Computed values

[GGA-PBEsol] 2-atom ruthenium cluster supported on bare β-Mo2N(001), no chemical reaction with the support (remark: the same calculation in r2SCAN+rVV10 missed its lab check; rests on an intact structure that is metastable against reacting with the surface): energy of the heaped or upright form less the flat-lying form = 2.51 eV
[r2SCAN+rVV10] 4-atom Ir cluster on the Ag(111) surface, no chemical reaction with the support (remark: this method missed its lab check): energy of the heaped or upright form less the flat-lying form = 1.54 eV
[rev-vdW-DF2] 3-atom molybdenum nucleus on the graphene surface, no chemical reaction with the support (remark: the same calculation in r2SCAN+rVV10 missed its lab check): energy of the heaped or upright form less the flat-lying form = -0.32 eV
[GGA-PBEsol] Re_3 cluster on 1L-WSe2, no chemical reaction with the support (remark: the same calculation in r2SCAN+rVV10 missed its lab check; rests on an intact structure that is metastable against reacting with the surface; the flat form may be barely stable, or a saddle): energy of the heaped or upright form less the flat-lying form = -1.21 eV
[r2SCAN+rVV10] a 3-atom Rh cluster on bare wurtzite ZnO(10-10), unreacted with the surface (remark: this method missed its lab check): energy of the heaped or upright form less the flat-lying form = 1.09 eV
[GGA-PBEsol] supported Ni_5 cluster on θ-TaN(0001) terminated by a complete NH layer at the next N positions, no chemical reaction with the support (remark: the same calculation in r2SCAN+rVV10 missed its lab check; a lower flat form between the capping groups may have been missed; a much lower form may have been missed; rests on an intact structure that is metastable against reacting with the surface; the program warned about an electronic state; the flat form may be barely stable, or a saddle; an idealized termination): energy of the heaped or upright form less the flat-lying form = -3.79 eV
[HSE06+D3(BJ)//r2SCAN+rVV10] 2-atom tungsten cluster supported on bare β-Si3N4(0001), no chemical reaction with the support (remark: the same calculation in r2SCAN+rVV10 missed its lab check; an atom lies within the surface; rests on an intact structure that is metastable against reacting with the surface; the surface is metastable, as it has a lower form; the flat form isn't level): energy of the heaped or upright form less the flat-lying form = 0.10 eV
[rev-vdW-DF2] a 5-atom W cluster on a free monolayer of MoS2, with one top S in 16 missing, unreacted with the surface (remark: the same calculation in r2SCAN+rVV10 missed its lab check; rests on an intact structure that is metastable against reacting with the surface; the flat form isn't level): energy of the heaped or upright form less the flat-lying form = -2.46 eV